compound; case; functional; remark; harmonic Gibbs free energy of adsorption at 10 Pa and 200 °C [eV]; harmonic Gibbs free energy of adsorption at 10 Pa and 300 °C [eV]; harmonic Gibbs free energy of adsorption at 10 Pa and 400 °C [eV]
SiH3N(C(CH3)(NCH(CH3)2))(CH(CH3)2) adsorbed on Co/Si-terminated CoSi2(110); -; optB88-vdW//rev-vdW-DF2; "the same calculation in rev-vdW-DF2 missed its lab check on binding energies; some starts fell apart, so it may be short-lived"; 0.50; 0.78; 1.07
NHNH adsorbed on Ir(211); -; rev-vdW-DF2; this method missed its lab check on binding energies; -1.73; -1.47; -1.22
Ru(0001) with adsorbed SiCl3CH3; -; optB88-vdW//rev-vdW-DF2; the same calculation in rev-vdW-DF2 missed its lab check on binding energies; 0.50; 0.74; 0.98
Mo(111) with adsorbed CH3NH2; -; r2SCAN+rVV10//rev-vdW-DF2; the same calculation in rev-vdW-DF2 missed its lab check on binding energies; -0.19; 0.04; 0.27
MoOBr4/β-Mo2N(001) (mixed Mo/N termination); -; optB88-vdW//rev-vdW-DF2; the same calculation in rev-vdW-DF2 missed its lab check on binding energies; -5.02; -4.73; -4.45
AlH(CH3)2 adsorbed on Al-terminated Al3Ti(110); -; RPBE//rev-vdW-DF2; "the same calculation in rev-vdW-DF2 missed its lab check on binding energies; some starts fell apart, so it may be short-lived"; 0.56; 0.83; 1.10
AlCpCl2 adsorbed on Al-terminated θ-CuAl2(001); -; rev-vdW-DF2; this method missed its lab check on binding energies; -0.48; -0.23; 0.03
Si2Cl6 on Si-terminated NbSi2(10-12); -; r2SCAN+rVV10//rev-vdW-DF2; the same calculation in rev-vdW-DF2 missed its lab check on binding energies; 0.77; 1.03; 1.29
MoI4 adsorbed on Si-terminated tetragonal MoSi2(112); -; optB88-vdW//rev-vdW-DF2; "the same calculation in rev-vdW-DF2 missed its lab check on binding energies; some starts fell apart, so it may be short-lived"; -1.92; -1.63; -1.34
Al(CH3O)Cl2 on Al-terminated Al3Ta(110); -; r2SCAN+rVV10//rev-vdW-DF2; the same calculation in rev-vdW-DF2 missed its lab check on binding energies; -1.64; -1.36; -1.09
CH3CH2CH2CH3 on Si-terminated Mo3Si(110); -; rev-vdW-DF2; this method missed its lab check on binding energies; 0.73; 0.96; 1.18
adsorbed Cl atom on TiN(100) with mixed N–Ti termination; -; optB88-vdW//rev-vdW-DF2; the same calculation in rev-vdW-DF2 missed its lab check on binding energies; -3.04; -2.84; -2.64
SiF3CH3 adsorbed on Si-terminated C54-TiSi2(111); -; rev-vdW-DF2; this method missed its lab check on binding energies; 0.86; 1.09; 1.31
cyclo[C(CH2CH3)CH2CH2CH2CH] adsorbed on Si-terminated NiSi2(111); -; optB88-vdW//rev-vdW-DF2; the same calculation in rev-vdW-DF2 missed its lab check on binding energies; 0.26; 0.56; 0.86
SiH3N(C(CH3)(NCH(CH3)2))(CH(CH3)2) adsorbed on Ni-terminated δ-Ni2Si(100) (axes b < a < c); -; r2SCAN+rVV10//rev-vdW-DF2; the same calculation in rev-vdW-DF2 missed its lab check on binding energies; -1.65; -1.32; -1.00
N2 adsorbed on Ru/Si-terminated CsCl-type RuSi(110); -; rev-vdW-DF2; this method missed its lab check on binding energies; 0.56; 0.78; 1.00
Si-terminated TiSi(210) slab (bulk axes b < c < a) with adsorbed cyclic CH2CH2CH2CH2CH2; -; rev-vdW-DF2; this method missed its lab check on binding energies; 0.61; 0.85; 1.08
atomic F on Rh(211); -; RPBE//rev-vdW-DF2; the same calculation in rev-vdW-DF2 missed its lab check on binding energies; -2.85; -2.65; -2.44
PF3 on Al-terminated RuAl(100); -; optB88-vdW//rev-vdW-DF2; "the same calculation in rev-vdW-DF2 missed its lab check on binding energies; an adsorbate has partly split; some starts fell apart, so it may be short-lived"; -0.76; -0.52; -0.29
CH3CH(CH3)NCH2/NiAl(110) with mixed Al/Ni termination; -; optB88-vdW//rev-vdW-DF2; the same calculation in rev-vdW-DF2 missed its lab check on binding energies; 0.10; 0.39; 0.67
CpH/W(110); -; r2SCAN+rVV10//rev-vdW-DF2; the same calculation in rev-vdW-DF2 missed its lab check on binding energies; -1.65; -1.36; -1.09
H2 adsorption on Si-terminated MnP-type RhSi(011), axes ordered b < a < c; -; r2SCAN+rVV10//rev-vdW-DF2; the same calculation in rev-vdW-DF2 missed its lab check on binding energies; 0.66; 0.79; 0.93
Rh(Me-amd)(CO)2 adsorbed on Al/Rh-terminated RhAl(110); Me-amd: N,N'-dimethylacetamidinate; optB88-vdW//rev-vdW-DF2; the same calculation in rev-vdW-DF2 missed its lab check on binding energies; -1.45; -1.13; -0.80
EtCpH adsorbed on Al/Ir-terminated IrAl(110); EtCpH: 1-ethylcyclopentadiene; rev-vdW-DF2; this method missed its lab check on binding energies; -0.60; -0.30; 0.00